alpha-cristobalite SiO2 (101) surface carrying 4.9 × 10¹⁴ NH2/cm², band of the symmetric N-H stretch of NH2 bonded to Hf and Si (one mode per cell) at the reacting site after the step N-H* + HfCl4 → N-HfCl3* + HCl, supercell cross-section 1.6 nm² / GGA-PBEsol (remark: such values missed their lab check in r2SCAN+rVV10; one of several forms of this termination; the product may have lower forms) / harmonic frequency ω 3259 cm^-1
hydroxylated monoclinic HfO2(-111), with 2.3 terminal OH and 2.3 bridging OH per nm², band of the symmetric C-H stretch of CH3 bonded to Si (the lower in wavenumber of 2 such; one mode per cell) at the reacting site after the step O-H* + SiMe2(NMe2)2 → O-SiMe2(NMe2)* + HNMe2, 1.3 nm² cell / GGA-PBEsol (remark: such values missed their lab check in r2SCAN+rVV10; the product may have lower forms) / harmonic frequency ω 2892 cm^-1
indium gallium zinc oxide (InGaZnO4) (space group P2/m), (Si_Ga + Li_Zn) complex, Ga and Zn ordered in rows, charge 0, C1 symmetry, local vibrational mode: the highest of 4 / HSE06 at r2SCAN's lattice (remark: its lab check passed, but had no case like this) / harmonic frequency ω 911 cm^-1
Si(001)-2×1 surface without adsorbates, band of the umbrella of SiH3 bonded to Sn (one mode per cell) at the reacting site after the step SiH4(g) → SiH3* + H* (at the two atoms of one dimer (bare Si and bare Sn)), supercell cross-section 2.4 nm² / rev-vdW-DF2 (remark: the product may have lower forms) / harmonic frequency ω 807 cm^-1
bare Cu(111), band of the antisymmetric C-H stretch of CH3 bonded to C (the higher in wavenumber of 2 such; one mode per cell) at the reacting site after the step EtSH → SEt* + H* (EtSH dissociates at a bond to H), 0.9 nm² cell / GGA-PBEsol (remark: such values missed their lab check in r2SCAN+rVV10; the product may have lower forms) / harmonic frequency ω 3034 cm^-1
zinc-blende Si0.5Ge0.5, point defect C_i, an ordered alloy, charge 0, C2v symmetry, local vibrational mode: the highest of 3 / PBEsol at r2SCAN's lattice / ω_harm (64-site cell, 1 k-point) 991 cm^-1
bare Ru(0001) surface, band of the Mo-F stretch of F bonded to Mo and Ru (mixed with the skeletal bend at Ru bonded to F, Mo and 9 Ru; one mode per cell) at the reacting site after the step MoF6 → MoF5* + F*, supercell cross-section 1.0 nm² / rev-vdW-DF2 (remark: such values missed their lab check in r2SCAN+rVV10; the product may have lower forms) / harmonic frequency ω 488 cm^-1
zircon-type hafnium(IV) silicate, (H_i + V_Si) complex, charge -3, C1 but nearly Cs symmetry, local vibrational mode: the only one, mainly a stretch of O-H / HSE06 at r2SCAN's lattice / harmonic frequency ω 3520 cm^-1
gaseous CCl2⁻, doublet, anion of: dichloromethylene / ωB97X-D3(BJ) / harmonic wavenumber of normal mode 1 of 3 in order of increasing frequency 258 cm^-1 / harmonic wavenumber of normal mode 2 of 3 in order of increasing frequency 492 cm^-1 / harmonic wavenumber of normal mode 3 of 3 in order of increasing frequency 567 cm^-1
β-trisilicon tetranitride, (C_Si + C_N) complex, charge 0, Cs symmetry, local vibrational mode: the 3rd highest of 3, in a phonon gap / r2SCAN meta-GGA (remark: its lab check passed, but had no case like this; may lie within the host's longitudinal optical band) / harmonic frequency ω 763 cm^-1 / harmonic frequency ω with nitrogen-15 substituted for one nitrogen-14 atom at a distance of 1.55 Å from the defect's carbon 755 cm^-1
magnesium monoxide (MgO) (space group Fm-3m), (Na_Mg + B_Mg) complex, charge 0, Cs symmetry, local vibrational mode: the highest of 4 / PBEsol at r2SCAN's lattice (remark: its lab check passed, but had no case like this) / harmonic frequency ω 1175 cm^-1
cubic indium monophosphide (space group F-43m), (V_P + N_P) complex, charge +3, Cs symmetry, local vibrational mode: the 3rd highest of 3 / PBEsol at r2SCAN's lattice / ω_harm (64-site cell, 1 k-point) 389 cm^-1